First-principles data

Q: What does MACE-MPA-0 (machine-learned potential) give for ZrTiPdIn [P4mm]?
A: The elastic stiffness coefficient c44 is 55.33 GPa, the Poisson's ratio from the Hill-averaged bulk and shear moduli is 0.358, the longitudinal acoustic velocity (polycrystalline average) is 4.359 km s⁻¹, the isotropic aggregate V_S is 2.048 km s⁻¹ and the Debye characteristic temperature from elastic data is 257.6 K.